Simulation summary

Task: estimate the r2SCAN result for a Ga atom (bonded to 5 O; 3.73 Å from the defect) at interstitial H (charge -1; as a hydroxyl; nearest metals Ga at 2.3 Å, In at 2.5 Å, In at 2.5 Å, In at 2.8 Å and Ga at 3.1 Å) in In-Ga-O in the amorphous phase (In:Ga at. ratio 1:2) (remark: such values missed their lab check; a learned potential made the glass; metals trap two of the electrons, and in HSE06 such forms are almost never as stable as charge +1; includes a lasting rearrangement of the glass).
Answer: NQCC C_Q for Ga-71 -20.7 MHz and electric-field-gradient (EFG) asymmetry η 0.63

Task: estimate the transition-state theory on ωB97M-V//r2SCAN+rVV10 with a CCSD(T) cluster correction result for the reaction O-H* + SiH3(NiPr2) → O-SiH3* + HNiPr2 (first ligand exchange) on 4H-SiC(0001) with every top Si atom capped by one OH (0.98 nm² slab cell) (remark: r2SCAN+rVV10 missed its lab check on barriers; a higher saddle may lie on the way; a lower path may exist; on the hexagonally stacked one of this polytype's two terraces).
Answer: log10 of the surface reaction rate constant in s⁻¹, starting from the adsorbed state, at 100 °C 4.2, log10 of the surface reaction rate constant in s⁻¹, starting from the adsorbed state, at 200 °C 5.9, log10 of the surface reaction rate constant in s⁻¹, starting from the adsorbed state, at 300 °C 7.0 and log10 of the surface reaction rate constant in s⁻¹, starting from the adsorbed state, at 400 °C 7.8

Task: estimate the LAK on r2SCAN geometries result for an O atom (bonded to 2 Ga at 1.76 to 1.81 Å) in a-In–Ga–Zn–O with cation ratio In:Ga:Zn = 1:4:1 (sample 7, generated by quenching, no defect introduced) (remark: such values missed their lab check; a learned potential made the glass).
Answer: C_Q (e²qQ/h) of ¹⁷O 4.27 MHz

Task: estimate the RPBE on r2SCAN+rVV10 geometries result for a wurtzite Al0.67Sc0.33N(0001) film sandwiched between Ti-terminated TiN(111) electrodes under short-circuit conditions (8 cation planes thick, ordered alloy with zigzag chains of the rarer cation, rock-salt TiN strained to fit the film, single domain, with 1/3 O added for each outermost cation at its top interface, polarized toward the top interface) (remark: the same calculation in HSE06 missed its lab check; the electrode is strained by up to 5.6%).
Answer: n-type Schottky barrier with polarisation pointing away from the interface 0.57 eV, EC − EF at the interface that the polarisation points towards 1.41 eV, hole barrier height for polarization directed away from the interface 2.45 eV and hole barrier height for polarization directed toward the interface 1.60 eV